Computed values

HfZrS2Se2 (space group Cm), sheet, 3 layers by HSE06+D3 (remark: doubtful: the step to a band edge, which was taken from another method's bands, may not hold here) => theoretical electronic band gap 1.44 eV
(1 0 1)-oriented Ba4SnP surface (space group P4/mmm, No. 123), t_film = 18.2 Å by DFT-HSE06 => theoretical electronic band gap 0.00 eV
AgGaP2S6 (space group C2), sheet, 1 layer by HSE06+D3 => theoretical electronic band gap 2.51 eV
ScFeC2 (space group P4/nmm) by DFT-HSE06 => theoretical electronic band gap 0.00 eV
Pb2FeBiO6 (space group C2/m), (010) surface, 8.5 Å film by PBEsol+DMFT (remark: not the ground state) => theoretical electronic band gap 1.19 eV
In3P2Sb (space group Cmc21), (110) surface, 8.4 Å film by DFT-HSE06 => theoretical electronic band gap 1.90 eV
AgSi2As3 (space group Cc, No. 9) by OFR2 (remark: doubtful: the gap is so narrow that the bands may be crossed or inverted) => theoretical electronic band gap 0.08 eV
BaSbSe2F (space group P2_1/c, No. 14) by EV93 => theoretical electronic band gap 1.45 eV
(1 0 0)-oriented BaPdSn3 surface (space group I4mm, No. 107), t_film = 7.3 Å by DFT-HSE06 => theoretical electronic band gap 0.00 eV
Ti4InSbN2 (space group P-6m2, No. 187) by DFT-HSE06 => theoretical electronic band gap 0.00 eV
Zr2N2O (space group I4/mmm, No. 139) by DFT (LDA) => theoretical electronic band gap 1.51 eV
In4La2PtLi (space group Pm, No. 6) by DFT-HSE06 => theoretical electronic band gap 0.00 eV
(1 0 0)-oriented InGaNSb surface (space group Pmn2_1, No. 31), t_film = 11.5 Å by DFT-PBEsol => theoretical electronic band gap 0.24 eV
BiSO3F (space group P21/m), (010) surface, 14.2 Å film by HSEsol+SOC => theoretical electronic band gap 3.20 eV
Nb2WMo2S10 (space group Cm, No. 8) by r2SCAN+D3(BJ) => theoretical electronic band gap 0.00 eV
(1 0 0)-oriented LaCuAlSi2 surface (space group I-4m2, No. 119), t_film = 8.1 Å by DFT-HSE06 => theoretical electronic band gap 0.00 eV
(1 0 1)-oriented MgHf4Zr5 surface (space group P4/mmm, No. 123), t_film = 9.3 Å by DFT-HSE06 => theoretical electronic band gap 0.00 eV
(11-20)-oriented Mg6Pd2Cu surface (space group P-3m1, No. 164), t_film = 6.9 Å by HSE12s => theoretical electronic band gap 0.00 eV
MgCuP (space group P63mc) by r2SCAN+D3(BJ)-ATM => theoretical electronic band gap 0.73 eV
Au2BrI (space group P4_2cm, No. 101), 2D form, 2-layer by optB88-vdW => theoretical electronic band gap 1.23 eV
Sr3Al2O6 (space group I4/mmm), (101) surface, 3.7 Å film by DFT-HSE06 => theoretical electronic band gap 3.98 eV [observed: bulk Sr3Al2O6 (Pa-3): band gap = 6.3 eV]
La6GaSn2 (space group P-62m), (10-10) surface, 21.2 Å film by DFT-HSE06 => theoretical electronic band gap 0.00 eV
Ni2PtAuBi6 (space group Pm) by SG4 => theoretical electronic band gap 0.00 eV
Sb2AsTe2 (space group C2/m, No. 12) by HSE12s => theoretical electronic band gap 0.00 eV
(0 0 1)-oriented KTaO3 surface (space group C2/c, No. 15), t_film = 10.5 Å by HISS => theoretical electronic band gap 6.00 eV [observed: bulk KTaO3 (perovskite, Pm-3m): band gap = 3.5 eV (approximate)]
ZrSe (space group P6_3/mmc, No. 194) by DFT-PBEsol => theoretical electronic band gap 0.00 eV
(1 0 0)-oriented InAl4Sb5 surface (space group I-4, No. 82), t_film = 9.8 Å by HISS+SOC => theoretical electronic band gap 0.92 eV
(11-20)-oriented HgZn2Se2Te surface (space group P3m1, No. 156), t_film = 4.2 Å by HISS => theoretical electronic band gap 3.00 eV
(1 0 0)-oriented ScHfTi2Sb2 surface (space group I4mm, No. 107), t_film = 3.9 Å by DFT-PBEsol => theoretical electronic band gap 0.00 eV
MgHfZn, (100) film, about 8 Å thick, with In for the outermost Mg by HSE12s => theoretical electronic band gap 0.00 eV
LaLuW2O8 (space group C2, No. 5) by DFT-HSE06 => theoretical electronic band gap 0.89 eV
BaBiSbB2O7 (space group R3) by AM05 => theoretical electronic band gap 2.61 eV